Task: estimate the HSE12 result for the (11-20) surface of FeCo5Pd2 (P3m1) (5.1 Å film) (remark: doubtful: the cells may be in different spin or electronic states, so their differences needn't come from the stated change).
Answer: electron work function 4.4 eV

Q: What does HSE06 hybrid DFT give for the (0 1 0) face of YIr$_{2}$B$_{2}$ (yttrium iridium boride) (Fddd) (9.2 Å slab)?
A: The electron work function is 4.7 eV.

Q: What does r2SCAN meta-GGA give for the (0 1 0) face of Y$_{6}$BiSe$_{5}$ (yttrium bismuth selenide) (C2/m) (18.4 Å slab)?
A: The electron work function is 2.7 eV.

Task: estimate the HSEsol result for the (1 1 0) face of MgAgBi intermetallic (F-43m) (7.0 Å slab).
Answer: electron work function 4.2 eV

Q: What does r2SCAN meta-GGA give for the (110) surface of YIrGe (Pnma) (5.4 Å film)?
A: The electron work function is 3.6 eV.

Task: estimate the DFT (PBEsol) result for the (0 0 1) face of Zr$_{8}$Au intermetallic (I4/mmm) (8.4 Å slab).
Answer: electron work function 3.7 eV

Task: estimate the r2SCAN meta-GGA result for the (110) surface of Y3ScAg2 (P4/mmm) (10.0 Å film).
Answer: electron work function 3.1 eV

Q: What does HISS give for the (11-20) surface of Ti2Nb2C3N (R-3m) (7.7 Å film)?
A: The electron work function is 3.7 eV.

Q: What does HISS give for a (001) film of FeCoNi (about 11 Å thick (on the ordered crystal's own axes), with Al for the outermost Fe) (remark: doubtful: the cells may be in different spin or electronic states, so their differences needn't come from the stated change)?
A: The electron work function is 4.1 eV.

Task: estimate the MS-B86bl result for the (1 0 0) face of MoRh$_{4}$Pt$_{4}$ intermetallic (I4/mmm) (4.1 Å slab).
Answer: electron work function 5.1 eV

Task: estimate the DFT (PBEsol) result for the (10-10) face of Fe$_{2}$Si (iron silicide) (P-62m) (11.1 Å slab).
Answer: electron work function 4.9 eV

Q: What does DFT (PBEsol) give for the (10-10) face of BaMgAu$_{2}$Zn$_{2}$ intermetallic (P-3m1) (15.6 Å slab)?
A: The electron work function is 3.9 eV.